Calculated properties

Calculations on cobalt incorporated on the titanium sublattice in rutile TiO₂ (charge +2, spin 3/2, about Cs symmetry, nucleus: O with 3 Ti at 1.93 to 2.01 Å, 2.78 Å from the atom with the most spin) with r2SCAN on HSE06 geometries (remark: a lower, rearranged state exists; in a test radical the isotropic part was over 25% off the all-electron value) yield a ¹⁷O A_iso of -3.58 MHz and an A_dip(¹⁷O) (A∥ = A_iso + 2A_dip) of 1.46 MHz.

With RPBE, we obtain for NiGe (#62) (MnP-type cell with c > a > b, [100] shear loading on (010), otherwise stress-free) a true shear stress at a shear strain of 1.4% of 1.35 GPa, a true shear stress at a shear strain of 3.5% of 3.33 GPa, a true shear stress at a shear strain of 7% of 6.38 GPa, a true shear stress at a shear strain of 10.5% of 8.89 GPa, a true shear stress at a shear strain of 14% of 10.7 GPa and a true shear stress at a shear strain of 15.8% of 11.2 GPa.

With HSE, we obtain for tantalum at an interstitial site in alpha-Al₂O₃ (#167) (total magnetic moment 1 μB for q = +2 and 2 μB for q = +1) (remark: one charge is never the lowest (negative U); such barriers missed their lab check, and real ones can be far lower) an Eb,n (classical, CC diagram, q = +2 before capture) of 0.75 eV and an electron capture barrier from Marcus theory (initial charge state +2) of 0.73 eV.

Calculations on diffusion of the pair of substitutional Cl and a vacancy on Si sites along the (211) twin boundary in C11b MoSi2 with RPBE (remark: not checked against measurements) yield a migration energy barrier in the [12̄0] direction of 2.21 eV, a migration energy barrier in the [215̄] direction of 2.21 eV and a minimum migration barrier over directions, relative to the bulk value of 0.84 eV.

Calculations on single Cs atom on suspended single-layer 1T-HfSe₂ with one V_Se in the top face with RPBE on r2SCAN+rVV10 geometries (remark: the same calculation in r2SCAN+rVV10 missed its lab check) yield an E_ads at the most favorable site, referenced to the isolated atom, positive for binding of 2.08 eV and a most favorable site energy, adatom on the perfect sheet as reference of 0.24 eV.

With HSE, we obtain for iron at an interstitial site in B-Nb₂O₅ (atoms exchanged with reservoirs of the pure elements) (remark: a lower state may be missing; a hybrid suits this metal reservoir poorly; not checked against measurements) a formation energy with the Fermi level at midgap of -3.29 eV, a favoured charge state with the Fermi energy at the middle of the band gap of 3 e, a formation energy in the +3 charge state with the Fermi level at the valence band maximum of -9.41 eV, a formation energy in the +2 charge state with the Fermi level at the valence band maximum of -6.81 eV, a formation energy in the +1 charge state with the Fermi level at the valence band maximum of -3.06 eV and a formation energy in the 0 charge state with the Fermi level at the valence band maximum of 0.96 eV.

With GGA-PBEsol, we obtain for the band of the C-C stretch of CH bonded to two C (mixed with the bend of CH bonded to two C; the 3rd highest in wavenumber of 4 such; one mode per cell) at the reacting site after the step O-H* + SiPh(OMe)3 → O-SiPh(OMe)2* + MeOH on α-cristobalite SiO₂(101) with a single-silanol density of 4.9 nm⁻² (1.6 nm² supercell) (remark: not checked against measurements; another conformer than in r2SCAN+rVV10; the product may have lower forms; rough, from few k-points) an infrared band strength per cell, summed over the two in-plane axes of 1.7 km/mol.

Calculations on the band of the antisymmetric Mo-B stretch of B bonded to four Mo (mixed with the antisymmetric stretch of H bonded to B and Mo; one mode per cell) at the reacting site after the step BH3 → BH2* + H* on bare Mo(110) (1.1 nm² cell) with rev-vdW-DF2 (remark: the product may have lower forms) yield an average interatomic distance in the bonds that stretch of 2.156 Å.

Calculations on the reaction Ir(EtCp)(cod)* → Ir(cyclo[CCH2CH2CHCHCH2CH2CH])(EtCp)* + H* on Ir(111) (cod: 1,5-cyclooctadiene) with harmonic transition-state theory on RPBE//rev-vdW-DF2 (remark: an adsorbate's ring lies on the surface, and has nearly left its metal) yield a log10 of the backward rate constant in site⁻¹ s⁻¹ at 300 °C and unit coverages of -2.5.

Calculations on the reaction NiCp(NO)* → Ni(NO)* + (Cp)* on Ni-terminated δ-Ni2Si(100) (axes b < a < c) precovered with 3.8 Cl per nm² (1.05 nm² surface supercell) with harmonic transition-state theory on optB88-vdW//rev-vdW-DF2 (remark: the same calculation in rev-vdW-DF2 missed its lab check on clean surfaces' barriers; the layer rearranges into a higher form than its reference, and a lower one may exist; an adsorbate's ring lies on the surface, and has nearly left its metal; the barrier may be too high, as the path starts above the reactants' lowest state; may be too fast, as any rise to the separated fragments isn't counted) yield a base-10 logarithm of the forward reaction rate constant in s⁻¹ at 200 °C of 1.2, a base-10 logarithm of the forward reaction rate constant in s⁻¹ at 300 °C of 3.4 and a base-10 logarithm of the forward reaction rate constant in s⁻¹ at 400 °C of 5.0.

Calculations on an F atom (bonded to C; F-C 1.36 Å; one of 4 alike) of intact adsorbed hexafluorobutadiene on bare monoclinic HfO2(-111) (coverage 0.76 per nm²) with r2SCAN on r2SCAN+rVV10 geometries (remark: at best metastable, as a reacted form is lower) yield a Bader atomic charge q(F) in the electronic ground state of -0.66 e, a Bader charge on F in the core-hole state, including the charge of the hole of 0.06 e, a Bader electrons gained by the adsorbate upon core-hole creation (overestimates the charge transfer) of 0.24 and a range of initial-state F 1s core-level shifts among like atoms (max − min) of 0.64 eV.

Calculations on the gas-phase reaction Ni(dmap)2 + OH → Ni(CH₃N(CH₂)CH₂CH(CH₃)O)(dmap) + H₂O (dmap: 1-dimethylamino-2-propoxide) with r2SCAN-D4//ωB97X-D3(BJ) (ωB97X-V for some structures) (remark: the same calculation in ωB97M-V missed its lab check on transition metals' reaction enthalpies; spin-contaminated) yield a molar reaction enthalpy ΔrH at T = 298 K of -145.0 kJ mol⁻¹.

Calculations on an intermediate in the gas-phase ligand-exchange reaction CoCl₂ + Zn(C₂H₅)₂ → Co(C₂H₅)Cl + Zn(C₂H₅)Cl (quartet, with both the old and the new bonds) with PW6B95-D3(BJ)//ωB97X-D3(BJ) (remark: not checked against measurements) yield an enthalpy minus the summed enthalpies of the isolated reactants, all at 298 K of -91.0 kJ mol⁻¹.

With r2SCAN+rVV10//rev-vdW-DF2, we obtain for splitting of chemisorbed CH₃CH(CH₃)NCCH₃ into adsorbed CH₃C(CH₃)NCCH₃ and a hydrogen adatom on Al-terminated NiAl(100) (remark: not checked against measurements) a ΔE_rxn (species adsorbed separately) of 0.41 eV.

Calculations on the saddle point for the gas-phase CoCl₂ + SiH₂Cl₂ → CoHCl + SiHCl₃ ligand-exchange reaction (quartet PES) with ωB97X-D3(BJ) yield an absolute value of the imaginary frequency of 136 cm-1, an internuclear distance R(Co–Si) of the additional bond between the two reactant fragments of 2.57 Å, an order of the additional cobalt-silicon bond between the two reacting species from Mayer analysis of 0.28, an internuclear distance R(Co–Cl) of the additional bond between the two reactant fragments of 2.49 Å, an order of the additional cobalt-chlorine bond between the two reacting species from Mayer analysis of 0.35 and a Hirshfeld fragment charge (first reactant) of -0.04 e.

With r2SCAN on HSE06 geometries, we obtain for the complex formed by magnesium incorporated on the zirconium sublattice and hafnium incorporated on the zirconium sublattice in monoclinic ZrO₂ (charge -1, spin 1/2, about C1 symmetry, nucleus: Hf with 7 O at 2.05 to 2.23 Å, part of the defect, 2.23 Å from the atom with the most spin) (remark: this charge is never the stable one; the isotropic part lacks core polarization) a ¹⁷⁷Hf isotropic hyperfine parameter a_iso of -16.8 MHz and a ¹⁷⁷Hf dipolar HFC A_dip (A∥ = A_iso + 2A_dip) of -0.69 MHz.

Calculations on an In atom (bonded to 5 O; 3.26 Å from the defect) at an O vacancy (charge 0; the missing O was bonded to 4 In; nearest metals In at 1.7 Å, In at 2.2 Å, In at 2.4 Å, In at 2.8 Å and In at 3.3 Å) in indium gallium oxide (amorphous, 3 In per 1 Ga) with HSE06 on r2SCAN geometries (remark: such values missed their lab check, which had only other elements; a learned potential made the glass; it may ionize in a larger cell) yield a nuclear quadrupole interaction constant C_Q(¹¹⁵In) of 172 MHz.

Calculations on an added C atom (bonded to 3 H at 1.09 Å and 1 Si at 1.83 Å; 2.7 Å into the amorphous SiO2 from the interface) at a Si dangling bond (backed by three O) with added CH3 (charge 0; 2.8 Å into the amorphous SiO2 from the interface) in a stack of SiO₂/Si(001) with HSE06 ΔSCF (remark: atoms' shifts narrowly missed their lab check; one small model of the interface) yield a Si-VBM-referenced C 1s binding energy Eb with single-line calibration to experiment of 283.49 eV.

Calculations on Te-doped InAlP₂ (P4̅m2), 1.56% Te_P, 3.4×10²⁰ cm⁻³ (long-range-ordered alloy, regularly spaced neutral dopants, constrained to the pristine r2SCAN cell, no SO coupling) with TASK on r2SCAN geometries (remark: the same calculation in HSE06 missed its lab check) yield a cc component of the optical mass tensor for undoped host bands rigidly filled to the same electron density of 0.390 m_0 and an optical effective mass perpendicular to the c axis (undoped host, rigid bands, same electron concentration) of 0.590 m_0.

With RPBE//r2SCAN+rVV10, we obtain for the reaction Sc* + NH3(g) → Sc(NH3)* at a top Sc atom (originally bonded to 6 F) on hexacoordinate site on the (100) face of ScF₃ (surface unit cell of 1.62 nm²) (remark: not checked against measurements; a state may be metastable) a ligand-uptake reaction energy of -0.77 eV.

With HSE, we obtain for silver incorporated on the gallium sublattice in monoclinic Ga₂O₃ (charge +1, spin 1/2, on the Ga site with 6 O at a mean 2.00 Å, about C1 symmetry, nucleus: O with 2 Ga at 1.85 to 1.95 Å and 1 Ag at 2.15 Å, with the most spin) a ¹⁷O A_iso of -66.3 MHz, an A_dip(¹⁷O) (A∥ = A_iso + 2A_dip) of -57.1 MHz, a ¹⁷O NQCC of 7.01 MHz, a quadrupolar asymmetry parameter ηQ of 0.69, a spin density integrated over the atom's Voronoi cell of 0.348 electrons and a s contribution to the site's PAW-sphere spin magnetisation of 0.010 electrons.

Calculations on an O atom (bonded to 3 In and 1 Zn; 3.12 Å from the defect) at an O vacancy (charge 0; the missing O was bonded to 2 In and 2 Zn; nearest metals In at 1.5 Å, In at 2.0 Å, Zn at 2.5 Å, Zn at 2.9 Å and Zn at 3.0 Å) in amorphous In-Zn oxide (In:Zn = 1:3) with r²SCAN (remark: not checked against measurements; a learned potential made the glass; includes a lasting rearrangement of the glass; with the core hole its sign may differ) yield an O 1s XPS binding energy shift (initial-state approximation) referenced to the mean of all O sites in the defect-free film of 0.33 eV and an initial-state O 1s core-level binding energy shift relative to the same atom in the defect-free structure of 0.27 eV.

With DD-RSH-CAM, we obtain for Au on Hf's site in HfSiO4 (I41/amd) (remark: spin-orbit coupling matters here, and is left out; less sure for a partly filled d or f shell) a (0/-1) CTL above the VBM of 2.48 eV, a (0/-1) CTL below the CBM of 6.42 eV, a (-1/-2) CTL above the VBM of 3.30 eV, a (-1/-2) CTL below the CBM of 5.59 eV, a (-2/-3) CTL above the VBM of 5.69 eV and a (-2/-3) CTL below the CBM of 3.20 eV.

With LAK on r2SCAN geometries, we obtain for an O vacancy holding one H (charge 0; as H on metal; the missing O was bonded to 2 Ga and 1 Zn; nearest metals Ga at 1.7 Å, Ga at 1.9 Å, Zn at 2.3 Å, Zn at 3.0 Å and Zn at 3.3 Å) in amorphous Ga-Zn oxide (Ga:Zn = 1:1) (remark: not checked against measurements; a learned potential made the glass; it may ionize in a larger cell; this form is never the stable one in HSE06) an overall ESR hyperfine broadening from In, Ga and H nuclei (standard deviation σ) of 44.2 mT, a standard deviation of the full EPR spectrum due to In, Ga and H hyperfine splittings excluding the largest-contributing nucleus of 26.6 mT and a spin delocalization (participation ratio, fraction of the ~160-atom cell) of 0.056.